scalar-relativistic r2SCAN predicts that a free pair of neutral rhenium and platinum atoms (lowest electronic state found) has an energy of the next electron configuration found above the lowest (1.8 Å apart) of 0.36 eV and an energy of the next electron configuration found above the lowest (2 Å apart) of 0.82 eV.
scalar-relativistic r2SCAN predicts that a free pair of neutral technetium and platinum atoms (lowest electronic state found) has an energy of the next electron configuration found above the lowest (1.5 Å apart) of 0.55 eV, an energy of the next electron configuration found above the lowest (1.6 Å apart) of 0.03 eV, an energy of the next electron configuration found above the lowest (1.8 Å apart) of 0.54 eV, an energy of the next electron configuration found above the lowest (2 Å apart) of 0.79 eV and an energy of the next electron configuration found above the lowest (2.2 Å apart) of 0.89 eV.
scalar-relativistic r2SCAN gives a free pair of neutral lithium and ruthenium atoms (lowest electronic state found) an energy of the next electron configuration found above the lowest (1.5 Å apart) of 0.16 eV, an energy of the next electron configuration found above the lowest (1.6 Å apart) of 0.15 eV, an energy of the next electron configuration found above the lowest (1.8 Å apart) of 0.24 eV and an energy of the next electron configuration found above the lowest (2 Å apart) of 0.27 eV.
scalar-relativistic r2SCAN predicts that a free pair of neutral silicon and krypton atoms (lowest electronic state found) has an energy of the next electron configuration found above the lowest (0.9 Å apart) of 0.60 eV and an energy of the next electron configuration found above the lowest (2.8 Å apart) of 0.78 eV.
scalar-relativistic r2SCAN predicts that a free pair of neutral chromium and palladium atoms (lowest electronic state found) has an energy of the next electron configuration found above the lowest (0.7 Å apart) of 0.98 eV, an energy of the next electron configuration found above the lowest (0.8 Å apart) of 0.98 eV, an energy of the next electron configuration found above the lowest (0.9 Å apart) of 0.88 eV, an energy of the next electron configuration found above the lowest (1 Å apart) of 0.41 eV, an energy of the next electron configuration found above the lowest (1.1 Å apart) of 0.08 eV and an energy of the next electron configuration found above the lowest (1.2 Å apart) of 0.15 eV.
scalar-relativistic r2SCAN predicts that a free pair of neutral lanthanum and tungsten atoms (lowest electronic state found) has an energy of the next electron configuration found above the lowest (1.3 Å apart) of 0.39 eV, an energy of the next electron configuration found above the lowest (1.4 Å apart) of 0.38 eV, an energy of the next electron configuration found above the lowest (1.5 Å apart) of 0.93 eV, an energy of the next electron configuration found above the lowest (1.8 Å apart) of 0.04 eV, an energy of the next electron configuration found above the lowest (2 Å apart) of 0.60 eV and an energy of the next electron configuration found above the lowest (2.2 Å apart) of 0.61 eV.
scalar-relativistic r2SCAN gives an isolated pair of neutral Co and Br atoms (lowest electronic state found) an energy of the next electron configuration found above the lowest (0.35 Å apart) of 0.55 eV, an energy of the next electron configuration found above the lowest (0.4 Å apart) of 0.17 eV, an energy of the next electron configuration found above the lowest (0.45 Å apart) of 0.30 eV, an energy of the next electron configuration found above the lowest (0.5 Å apart) of 0.03 eV, an energy of the next electron configuration found above the lowest (1 Å apart) of 0.01 eV and an energy of the next electron configuration found above the lowest (1.1 Å apart) of 0.67 eV.
scalar-relativistic r2SCAN gives a free pair of neutral tungsten and osmium atoms (lowest electronic state found) an energy of the next electron configuration found above the lowest (1.8 Å apart) of 0.14 eV and an energy of the next electron configuration found above the lowest (2 Å apart) of 0.09 eV.
scalar-relativistic r2SCAN predicts that an isolated pair of neutral Lu and Hf atoms (lowest electronic state found) has an energy of the next electron configuration found above the lowest (2 Å apart) of 0.22 eV, an energy of the next electron configuration found above the lowest (2.2 Å apart) of 0.14 eV and an energy of the next electron configuration found above the lowest (2.4 Å apart) of 0.10 eV.
scalar-relativistic r2SCAN gives a free pair of neutral yttrium and tin atoms (lowest electronic state found) an energy of the next electron configuration found above the lowest (0.8 Å apart) of 0.02 eV, an energy of the next electron configuration found above the lowest (0.9 Å apart) of 0.06 eV, an energy of the next electron configuration found above the lowest (1 Å apart) of 0.11 eV, an energy of the next electron configuration found above the lowest (1.1 Å apart) of 0.29 eV, an energy of the next electron configuration found above the lowest (1.2 Å apart) of 0.60 eV and an energy of the next electron configuration found above the lowest (1.3 Å apart) of 0.77 eV.
scalar-relativistic r2SCAN predicts that a free pair of neutral nitrogen and ruthenium atoms (lowest electronic state found) has an energy of the next electron configuration found above the lowest (0.15 Å apart) of 0.32 eV, an energy of the next electron configuration found above the lowest (0.2 Å apart) of 0.38 eV, an energy of the next electron configuration found above the lowest (0.25 Å apart) of 0.46 eV, an energy of the next electron configuration found above the lowest (0.3 Å apart) of 0.32 eV, an energy of the next electron configuration found above the lowest (0.35 Å apart) of 0.08 eV and an energy of the next electron configuration found above the lowest (0.4 Å apart) of 0.19 eV.
scalar-relativistic r2SCAN predicts that a free pair of neutral sodium and gold atoms (lowest electronic state found) has an energy of the next electron configuration found above the lowest (1 Å apart) of 0.21 eV, an energy of the next electron configuration found above the lowest (1.1 Å apart) of 0.16 eV, an energy of the next electron configuration found above the lowest (1.2 Å apart) of 0.45 eV and an energy of the next electron configuration found above the lowest (1.3 Å apart) of 0.68 eV.
scalar-relativistic r2SCAN predicts that a free pair of neutral chromium and hafnium atoms (lowest electronic state found) has an energy of the next electron configuration found above the lowest (0.3 Å apart) of 0.48 eV, an energy of the next electron configuration found above the lowest (0.35 Å apart) of 0.16 eV, an energy of the next electron configuration found above the lowest (0.4 Å apart) of 0.54 eV, an energy of the next electron configuration found above the lowest (1.3 Å apart) of 0.80 eV, an energy of the next electron configuration found above the lowest (1.4 Å apart) of 0.03 eV and an energy of the next electron configuration found above the lowest (1.5 Å apart) of 0.43 eV.
scalar-relativistic r2SCAN predicts that an isolated pair of neutral Cl and Rh atoms (lowest electronic state found) has an energy of the next electron configuration found above the lowest (0.25 Å apart) of 0.05 eV, an energy of the next electron configuration found above the lowest (0.3 Å apart) of 0.19 eV, an energy of the next electron configuration found above the lowest (0.35 Å apart) of 0.11 eV, an energy of the next electron configuration found above the lowest (0.9 Å apart) of 0.37 eV, an energy of the next electron configuration found above the lowest (1 Å apart) of 0.29 eV and an energy of the next electron configuration found above the lowest (1.1 Å apart) of 0.10 eV.
scalar-relativistic r2SCAN predicts that a free pair of neutral aluminum and manganese atoms (lowest electronic state found) has an energy of the next electron configuration found above the lowest (0.3 Å apart) of 0.36 eV, an energy of the next electron configuration found above the lowest (0.35 Å apart) of 0.91 eV, an energy of the next electron configuration found above the lowest (0.8 Å apart) of 0.34 eV, an energy of the next electron configuration found above the lowest (0.9 Å apart) of 0.28 eV, an energy of the next electron configuration found above the lowest (1 Å apart) of 0.81 eV and an energy of the next electron configuration found above the lowest (1.1 Å apart) of 0.65 eV.
scalar-relativistic r2SCAN gives a free pair of neutral chlorine and scandium atoms (lowest electronic state found) an energy of the next electron configuration found above the lowest (0.45 Å apart) of 1 eV, an energy of the next electron configuration found above the lowest (0.5 Å apart) of 0.50 eV, an energy of the next electron configuration found above the lowest (0.7 Å apart) of 0.95 eV, an energy of the next electron configuration found above the lowest (0.8 Å apart) of 0.53 eV, an energy of the next electron configuration found above the lowest (0.9 Å apart) of 0.78 eV and an energy of the next electron configuration found above the lowest (1.1 Å apart) of 0.03 eV.
scalar-relativistic r2SCAN predicts that a free pair of neutral tellurium and gold atoms (lowest electronic state found) has an energy of the next electron configuration found above the lowest (0.4 Å apart) of 0.57 eV, an energy of the next electron configuration found above the lowest (0.5 Å apart) of 0.58 eV, an energy of the next electron configuration found above the lowest (0.6 Å apart) of 0.14 eV, an energy of the next electron configuration found above the lowest (0.8 Å apart) of 0.10 eV, an energy of the next electron configuration found above the lowest (0.9 Å apart) of 0.57 eV and an energy of the next electron configuration found above the lowest (1.2 Å apart) of 0.75 eV.
scalar-relativistic r2SCAN predicts that a free pair of neutral silver and tungsten atoms (lowest electronic state found) has an energy of the next electron configuration found above the lowest (0.9 Å apart) of 0.13 eV, an energy of the next electron configuration found above the lowest (1 Å apart) of 0.13 eV, an energy of the next electron configuration found above the lowest (1.1 Å apart) of 0.11 eV, an energy of the next electron configuration found above the lowest (1.2 Å apart) of 0.02 eV, an energy of the next electron configuration found above the lowest (1.3 Å apart) of 0.01 eV and an energy of the next electron configuration found above the lowest (1.4 Å apart) of 0.08 eV.
scalar-relativistic r2SCAN gives a free pair of neutral lanthanum and thallium atoms (lowest electronic state found) an energy of the next electron configuration found above the lowest (0.7 Å apart) of 0.42 eV, an energy of the next electron configuration found above the lowest (0.8 Å apart) of 0.34 eV, an energy of the next electron configuration found above the lowest (0.9 Å apart) of 0.12 eV, an energy of the next electron configuration found above the lowest (1 Å apart) of 0.02 eV, an energy of the next electron configuration found above the lowest (1.1 Å apart) of 0.70 eV and an energy of the next electron configuration found above the lowest (1.2 Å apart) of 1 eV.
scalar-relativistic r2SCAN predicts that a free pair of neutral hydrogen and zirconium atoms (lowest electronic state found) has an energy of the next electron configuration found above the lowest (0.6 Å apart) of 0.32 eV, an energy of the next electron configuration found above the lowest (0.7 Å apart) of 0.10 eV, an energy of the next electron configuration found above the lowest (0.8 Å apart) of 0.06 eV, an energy of the next electron configuration found above the lowest (0.9 Å apart) of 0.14 eV, an energy of the next electron configuration found above the lowest (1 Å apart) of 0.11 eV and an energy of the next electron configuration found above the lowest (1.1 Å apart) of 0.04 eV.
scalar-relativistic r2SCAN gives an isolated pair of neutral Li and Cs atoms (lowest electronic state found) an energy of the next electron configuration found above the lowest (1.6 Å apart) of 0.12 eV, an energy of the next electron configuration found above the lowest (1.8 Å apart) of 0.13 eV, an energy of the next electron configuration found above the lowest (2 Å apart) of 0.08 eV, an energy of the next electron configuration found above the lowest (2.2 Å apart) of 0.01 eV, an energy of the next electron configuration found above the lowest (2.4 Å apart) of 0.15 eV and an energy of the next electron configuration found above the lowest (2.6 Å apart) of 0.31 eV.
scalar-relativistic r2SCAN gives a free pair of neutral aluminum and scandium atoms (lowest electronic state found) an energy of the next electron configuration found above the lowest (0.15 Å apart) of 0.60 eV, an energy of the next electron configuration found above the lowest (0.2 Å apart) of 0.65 eV, an energy of the next electron configuration found above the lowest (0.25 Å apart) of 0.31 eV, an energy of the next electron configuration found above the lowest (0.3 Å apart) of 0.15 eV, an energy of the next electron configuration found above the lowest (0.8 Å apart) of 0.14 eV and an energy of the next electron configuration found above the lowest (0.9 Å apart) of 0.71 eV.
scalar-relativistic r2SCAN predicts that an isolated pair of neutral K and Ti atoms (lowest electronic state found) has an energy of the next electron configuration found above the lowest (2 Å apart) of 0.54 eV, an energy of the next electron configuration found above the lowest (2.2 Å apart) of 0.47 eV, an energy of the next electron configuration found above the lowest (2.4 Å apart) of 0.34 eV, an energy of the next electron configuration found above the lowest (2.6 Å apart) of 0.23 eV and an energy of the next electron configuration found above the lowest (2.8 Å apart) of 0.15 eV.
scalar-relativistic r2SCAN gives a free pair of neutral krypton and strontium atoms (lowest electronic state found) an energy of the next electron configuration found above the lowest (1.2 Å apart) of 0.29 eV, an energy of the next electron configuration found above the lowest (1.3 Å apart) of 0.16 eV, an energy of the next electron configuration found above the lowest (1.4 Å apart) of 0.42 eV and an energy of the next electron configuration found above the lowest (1.5 Å apart) of 0.80 eV.
scalar-relativistic r2SCAN predicts that an isolated pair of neutral N and Cr atoms (lowest electronic state found) has an energy of the next electron configuration found above the lowest (0.15 Å apart) of 0.94 eV, an energy of the next electron configuration found above the lowest (0.2 Å apart) of 0.79 eV, an energy of the next electron configuration found above the lowest (0.25 Å apart) of 0.88 eV, an energy of the next electron configuration found above the lowest (0.4 Å apart) of 1 eV, an energy of the next electron configuration found above the lowest (0.45 Å apart) of 0.94 eV and an energy of the next electron configuration found above the lowest (0.5 Å apart) of 0.91 eV.